Computed values

Q: What does r²SCAN give for Sc4PtAl3 (P4/mmm)?
A: The mean Sc Bader volume is 11.9 Å^3, the mean Pt Bader volume is 27.7 Å^3 and the mean Al Bader volume is 25.1 Å^3.

Q: What does r²SCAN give for HfCo2Ir (P4/mmm)?
A: The mean Hf Bader volume is 11.7 Å^3, the mean Co Bader volume is 12.4 Å^3 and the mean Ir Bader volume is 19.6 Å^3.

Task: estimate the r²SCAN result for Na3B6O10Cl (P2_12_12_1).
Answer: mean Na Bader volume 9.3 Å^3, mean B Bader volume 1.4 Å^3, mean O Bader volume 15.6 Å^3 and mean Cl Bader volume 39.4 Å^3

Q: What does r²SCAN give for Ca3Co2Cu2P4 (P-3m1)?
A: The mean Ca Bader volume is 13.1 Å^3, the mean Co Bader volume is 13.5 Å^3, the mean Cu Bader volume is 15.7 Å^3 and the mean P Bader volume is 23.2 Å^3.

Q: What does r²SCAN give for YMg2Cu3 (P6_3/mmc)?
A: The mean Y Bader volume is 16.5 Å^3, the mean Mg Bader volume is 6.9 Å^3 and the mean Cu Bader volume is 25.1 Å^3.

Task: estimate the r²SCAN result for rhombohedral europium oxyfluoride.
Answer: mean Eu Bader volume 14.8 Å^3, mean O Bader volume 14.3 Å^3 and mean F Bader volume 13.0 Å^3

Q: What does r²SCAN give for Zr5Ga (P-62m)?
A: The mean Zr Bader volume is 21.5 Å^3 and the mean Ga Bader volume is 23.7 Å^3.

Q: What does r²SCAN give for CsRe6S8Br3 (P2_1/c)?
A: The mean Cs Bader volume is 43.3 Å^3, the mean Re Bader volume is 13.4 Å^3, the mean S Bader volume is 26.3 Å^3 and the mean Br Bader volume is 39.3 Å^3.

Q: What does r²SCAN give for yttrium monosilicide (Cmcm)?
A: The mean Y Bader volume is 17.1 Å^3 and the mean Si Bader volume is 26.6 Å^3.

Q: What does r²SCAN give for Ag3(PO4)2 (P-1)?
A: The mean Ag Bader volume is 16.9 Å^3, the mean P Bader volume is 2.9 Å^3 and the mean O Bader volume is 14.2 Å^3.

Task: estimate the r²SCAN+rVV10 result for C10H14B2Cl4MnN2O4 (P-1).
Answer: mean N Bader volume 12.6 Å^3, mean H Bader volume 3.8 Å^3, mean Mn Bader volume 11.3 Å^3, mean B Bader volume 2.0 Å^3, mean C Bader volume 10.7 Å^3 and mean O Bader volume 18.0 Å^3

Task: estimate the r²SCAN result for La2Zn4GaAl3 (P-4m2).
Answer: mean La Bader volume 23.2 Å^3, mean Zn Bader volume 21.8 Å^3, mean Ga Bader volume 20.4 Å^3 and mean Al Bader volume 14.8 Å^3

Task: estimate the r²SCAN result for CaPd2P2 (P4/mmm).
Answer: mean Ca Bader volume 12.9 Å^3, mean Pd Bader volume 17.9 Å^3 and mean P Bader volume 17.8 Å^3

Q: What does r²SCAN+U give for KPuO4 (C2/c)?
A: The mean K Bader volume is 19.5 Å^3, the mean Pu Bader volume is 13.5 Å^3 and the mean O Bader volume is 15.7 Å^3.

Task: estimate the r²SCAN+rVV10 result for Ba2PdCuSb2 (P-6m2).
Answer: mean Ba Bader volume 28.0 Å^3, mean Pd Bader volume 26.4 Å^3, mean Cu Bader volume 21.1 Å^3 and mean Sb Bader volume 36.0 Å^3

Task: estimate the r²SCAN result for TaRhPd (I4mm).
Answer: mean Ta Bader volume 12.8 Å^3, mean Rh Bader volume 17.0 Å^3 and mean Pd Bader volume 16.8 Å^3

Q: What does r²SCAN give for Sr2AgFe2N3 (C2/c)?
A: The mean Ag Bader volume is 22.2 Å^3, the mean Sr Bader volume is 17.8 Å^3, the mean Fe Bader volume is 13.0 Å^3 and the mean N Bader volume is 14.9 Å^3.

Q: What does r²SCAN give for Mg3Ag4In2Ga2 (P-3m1)?
A: The mean Mg Bader volume is 6.9 Å^3, the mean Ag Bader volume is 26.4 Å^3, the mean In Bader volume is 25.7 Å^3 and the mean Ga Bader volume is 21.7 Å^3.

Q: What does r²SCAN give for Sc4Rh7P6 (Im-3m)?
A: The mean Sc Bader volume is 9.9 Å^3, the mean Rh Bader volume is 16.0 Å^3 and the mean P Bader volume is 16.3 Å^3.

Q: What does r²SCAN give for Li5MnN4 (Pmmn)?
A: The mean Li Bader volume is 3.1 Å^3, the mean Mn Bader volume is 7.8 Å^3 and the mean N Bader volume is 18.6 Å^3.

Task: estimate the r²SCAN+rVV10 result for KNa2GaI4 (P2/m).
Answer: mean K Bader volume 21.5 Å^3, mean Na Bader volume 10.4 Å^3, mean Ga Bader volume 26.0 Å^3 and mean I Bader volume 54.6 Å^3

Task: estimate the r²SCAN+rVV10 result for Cs2LiTaSe4 (Fddd).
Answer: mean Cs Bader volume 40.0 Å^3, mean Li Bader volume 3.7 Å^3, mean Ta Bader volume 16.0 Å^3 and mean Se Bader volume 44.1 Å^3

Task: estimate the r²SCAN result for LaNi4As3 (P4/mmm).
Answer: mean La Bader volume 21.2 Å^3, mean Ni Bader volume 12.5 Å^3 and mean As Bader volume 18.8 Å^3

Q: What does r²SCAN+rVV10 give for BaSrZn (P4/nmm)?
A: The mean Ba Bader volume is 41.4 Å^3, the mean Sr Bader volume is 30.7 Å^3 and the mean Zn Bader volume is 46.0 Å^3.

Q: What does r²SCAN give for Hf2TiO6 (P4_2/mnm)?
A: The mean Hf Bader volume is 9.9 Å^3, the mean Ti Bader volume is 6.9 Å^3 and the mean O Bader volume is 13.3 Å^3.

Task: estimate the r²SCAN+rVV10 result for C16H22N4NiO10S2 (P-1).
Answer: mean N Bader volume 13.6 Å^3, mean H Bader volume 4.2 Å^3, mean Ni Bader volume 9.1 Å^3, mean C Bader volume 10.6 Å^3, mean O Bader volume 17.3 Å^3 and mean S Bader volume 5.1 Å^3

Q: What does r²SCAN give for Ba3SrMg8 (R3m)?
A: The mean Ba Bader volume is 34.0 Å^3, the mean Sr Bader volume is 25.2 Å^3 and the mean Mg Bader volume is 34.4 Å^3.

Q: What does r²SCAN+U give for CoPdF6 (R-3)?
A: The mean Co Bader volume is 8.6 Å^3, the mean Pd Bader volume is 10.5 Å^3 and the mean F Bader volume is 12.9 Å^3.

Q: What does r²SCAN give for Au2Ga2Se3S (C2)?
A: The mean Au Bader volume is 25.8 Å^3, the mean Ga Bader volume is 14.0 Å^3, the mean Se Bader volume is 29.5 Å^3 and the mean S Bader volume is 23.8 Å^3.

Q: What does r²SCAN give for YMnSi (P4/nmm)?
A: The mean Y Bader volume is 17.1 Å^3, the mean Mn Bader volume is 14.1 Å^3 and the mean Si Bader volume is 26.7 Å^3.

Task: estimate the r²SCAN result for half-Heusler MgNiBi (F-43m).
Answer: mean Mg Bader volume 6.5 Å^3, mean Ni Bader volume 20.1 Å^3 and mean Bi Bader volume 33.0 Å^3

Q: What does r²SCAN give for Y5Sn2Ge2 (Cmce)?
A: The mean Y Bader volume is 17.5 Å^3, the mean Sn Bader volume is 42.9 Å^3 and the mean Ge Bader volume is 33.2 Å^3.